Calculated properties

Compound, Case, Method, Remark, ¹⁷O quadrupolar coupling constant C_Q [MHz]
a-InZnO (In:Zn = 2:1), "O atom (bonded to 3 In and 1 Zn; 3.78 Å from the defect) at interstitial H (charge +1; as a hydroxyl; nearest metals Zn at 2.3 Å, In at 2.6 Å, In at 2.7 Å, In at 2.8 Å and In at 3.0 Å)", LAK on r2SCAN geometries, such values missed their lab check; a learned potential made the glass, 2.51